DFT results

Task: estimate the B1WC result for HgCs₂Po₂ (space group C2/m) (uniaxial strain ε = +0.5% along [001]).
Answer: calculated bandgap 1.56 eV

Q: What does DD-PBE0 give for SnTiO₄ (space group I4₁/amd)?
A: The calculated bandgap is 5.05 eV.

Task: estimate the HSE06 result for AlCd₂LiSe₄ (space group I-4) (at p = 2 GPa).
Answer: calculated bandgap 2.79 eV

Q: What does HSE06 give for cubic SrF2 (space group Fm-3m)?
A: The calculated bandgap is 9.05 eV.

Task: estimate the LDA result for AlZn₂AgTe₄ (space group I-42m).
Answer: calculated bandgap 0.90 eV

Q: What does HSE06 give for PdTl2F6 (space group Fm-3m) (-2.25% uniaxial strain along [110], other dimensions held)?
A: The calculated bandgap is 2.93 eV.

Task: estimate the r2SCAN-L result for Rh₉V₂Hf (space group P-3m1) ((0001)-plane biaxial strain: +1.6%, cell clamped out of plane).
Answer: calculated bandgap 0.00 eV

Task: estimate the AM05 result for Cu₂CdBaP₂ (space group P-3m1) (cell parameters taken from BaMgCu₂P₂).
Answer: calculated bandgap 0.00 eV

Task: estimate the MVS result for Zn₅HgSe₂Te₄ (space group P3m1).
Answer: calculated bandgap 1.68 eV

Task: estimate the PBEsol result for AuRbCsF₆ (space group Cm) ((010)-plane biaxial strain: +3%, cell clamped out of plane).
Answer: calculated bandgap 0.00 eV

Q: What does HSE06 give for CaLiTeI (space group R3m)?
A: The calculated bandgap is 3.82 eV.

Task: estimate the optB86b-vdW result for Cs₅ClI₄ (space group Immm).
Answer: calculated bandgap 3.78 eV

As measured, unstrained ZnS0.5Te0.5 (alloy) has a band gap of 2.36 eV.
Task: estimate the HSE06 result for Zn₂STe (space group R3m) (+3.6% shear, axes [0001] and [1-100]).
Answer: calculated bandgap 1.23 eV

Q: What does PBEsol give for CdK₄As₂ (space group R-3m) (at p = 6 GPa)?
A: The calculated bandgap is 1.06 eV.

Task: estimate the LAK result for LuNaO₂ (space group I4₁/amd) (cell parameters taken from NaYO₂).
Answer: calculated bandgap 4.31 eV

Q: What does LDA give for tetragonal silicon disulfide?
A: The calculated bandgap is 2.36 eV.

Q: What does HSE06 give for Pb₄SSe₂Te (space group P4/mmm) ((001)-plane biaxial strain: -1%)?
A: The calculated bandgap is 0.47 eV.

Task: estimate the HISS result for Al₂Mg₂Sr (space group I4/mmm) (cell parameters taken from SrMg₂In₂).
Answer: calculated bandgap 0.00 eV

In the lab, Co3YB2 (P6/mmm) at ambient pressure shows a band gap of 0 eV (a metal, no gap).
Task: estimate the HSEsol result for Co₃YB₂ (space group P6/mmm) (at p = 10 GPa).
Answer: calculated bandgap 0.00 eV

When unstrained Sc2S3 (Fddd) is measured, the band gap is 2.8 eV.
Task: estimate the RS-DDH result for Sc₂S₃ (scandium sesquisulfide) (space group R-3c) ((11-20)-plane biaxial strain: +1.6%, cell clamped out of plane).
Answer: calculated bandgap 2.59 eV

Q: What does DD-r2SCANH give for TlCaSbBr₂Cl₄ (space group C2) (uniaxial strain ε = -1.5% along [001])?
A: The calculated bandgap is 4.69 eV.

Task: estimate the HISS result for Sc3SnO (space group Pm-3m).
Answer: calculated bandgap 0.00 eV

Task: estimate the r2SCAN+D3(BJ)-ATM result for TiCsO₆Cl (space group P312) ((0001)-plane biaxial strain: +2.4%).
Answer: calculated bandgap 1.53 eV

Task: estimate the DD-r2SCANH+SOC result for Zn₅S₂SeTe₂ (space group Cm) ((001)-plane biaxial strain: +2%, cell clamped out of plane).
Answer: calculated bandgap 2.11 eV

Task: estimate the HISS result for CsMg₄SbBi₂ (space group P4/mmm).
Answer: calculated bandgap 1.53 eV

Task: estimate the HSE06 result for NiSrBr₆ (space group R-3m) (remark: doubtful: it relaxed to a cell whose proportions differ from the given one's by over 8%).
Answer: calculated bandgap 0.98 eV

Task: estimate the HSE06 result for Nb₂Ta₃TiC₆ (space group P3m1).
Answer: calculated bandgap 0.00 eV

Task: estimate the AM05 result for SnIn₄ (space group C2/m) ((001)-plane biaxial strain: +1.5%).
Answer: calculated bandgap 0.00 eV

Task: estimate the vdW-DF-cx result for GaHg₂AgSe₄ (space group I-42m).
Answer: calculated bandgap 0.00 eV

Experiment gives unstrained BeO (P63mc) a band gap of 10.6 eV.
Task: estimate the TASK result for wurtzite BeO (space group P63mc) (+3.6% uniaxial strain along [1-100]).
Answer: calculated bandgap 9.59 eV

Q: What does N12-SX give for Mg₂CaNSb (space group P4/mmm)?
A: The calculated bandgap is 0.44 eV.

Q: What does HSE06 give for Co₄LuYGe₄ (space group Cmmm)?
A: The calculated bandgap is 0.00 eV.